First-principles data

r2SCAN+DMFT at 600 K with a fixed double counting, paramagnetic, from the conductivity under 0.5 eV run on Fe4B (space group Pm-3m, cubic), double counting: fixed, bands: r2scan, kelvin: 600, wavelength: 5000 finished: effective plasma frequency ωp from the DMFT optical spectral weight below 0.5 eV = 4.10 eV
r2SCAN+DMFT at 600 K with a fixed double counting, paramagnetic, from the conductivity under 0.5 eV run on PrNdCo4 (space group Pmmm), double counting: fixed, bands: r2scan, kelvin: 600, wavelength: 5000 finished: effective plasma frequency ωp from the DMFT optical spectral weight below 0.5 eV = 3.23 eV
r2SCAN+DMFT at 600 K with no U on the anions, paramagnetic, from the conductivity under 0.5 eV run on TiO (space group P-62m) finished: effective plasma frequency ωp from the DMFT optical spectral weight below 0.5 eV = 1.79 eV
r2SCAN+DMFT at 600 K with a fixed double counting, paramagnetic, from the conductivity under 0.5 eV run on D03 Fe3Ge, double counting: fixed, bands: r2scan, kelvin: 600, wavelength: 5000 finished: effective plasma frequency ωp from the DMFT optical spectral weight below 0.5 eV = 3.63 eV